First-principles data

Task: estimate the DFT-r2SCAN result for AgRbF$_{4}$ (space group I4/mcm, No. 140).
Answer: formation energy -1.9 eV/atom

Task: estimate the DFT-r2SCAN result for SnRu$_{3}$ (space group Pmmn, No. 59).
Answer: density 11.63 g/cm³, cohesive energy 5.40 eV/atom and states at Fermi level 0.859 per eV per atom

Q: What does DFT-r2SCAN give for Cu$_{11}$Pd$_{3}$Ni$_{6}$Co$_{8}$ (space group P4/mmm, No. 123)?
A: The bulk modulus is 191 GPa.

Task: estimate the r²SCAN+U+rVV10 result for CuSiO$_{3}$ (space group P4/m, No. 83).
Answer: density 3.30 g/cm³ and energy above competing phases 69 meV/atom

Task: estimate the HSEsol result for LiKCsSb (space group P$\bar{3}$m1, No. 164).
Answer: calculated band gap 1.1 eV

Task: estimate the DFT-r2SCAN result for orthorhombic PtGe(210).
Answer: surface energy 1.1 J/m2

Task: estimate the r²SCAN+rVV10 result for Cu2MnHfS4 (space group P21/m).
Answer: largest atomic moment 3.98 μB, magnetisation 0.00 T and lead of parallel spins over the best other order -195 meV per magnetic atom

Task: estimate the r²SCAN+rVV10 result for TaIrRuSe$_{6}$ (space group Pmn2$_{1}$, No. 31).
Answer: density 8.19 g/cm³, energy above competing phases 89 meV/atom, cohesive energy 4.91 eV/atom and states at Fermi level 0.37 per eV per atom

Q: What does r²SCAN+rVV10 give for Sb$_{2}$SiSe$_{7}$ (space group P2$_{1}$, No. 4)?
A: The calculated band gap is 1.8 eV.

Q: What does DFT-PBEsol give for PbNiFeTi$_{2}$Sb (space group R3m, No. 160)?
A: The bulk modulus is 134 GPa.

Q: What does DFT-r2SCAN give for Ca2Ag2SiO5 (space group Ama2)?
A: The magnetic moment is 0.0 μB/atom.

Q: What does DFT-r2SCAN give for Cr2Si (space group P31m)?
A: The formation energy is -0.1 eV/atom.

Task: estimate the r²SCAN+U+rVV10 result for AlNi$_{2}$BiO$_{6}$ (space group P2$_{1}$/c, No. 14).
Answer: density 7.32 g/cm³, energy above competing phases 68 meV/atom and states at Fermi level 0.20 per eV per atom

Q: What does DFT-r2SCAN give for ZnSr$_{4}$O$_{5}$ (space group Pmn2$_{1}$, No. 31)?
A: The formation energy is -2.7 eV/atom.

Task: estimate the DFT-r2SCAN result for Mn3InC (space group Pm-3m).
Answer: density 7.10 g/cm³, energy above competing phases -43 meV/atom, cohesive energy 4.05 eV/atom and states at Fermi level 0.47 per eV per atom

Task: estimate the r²SCAN+rVV10 result for Sn$_{2}$HgCu$_{2}$O$_{4}$ (space group P$\bar{3}$m1, No. 164).
Answer: magnetic moment 0.0 μB/atom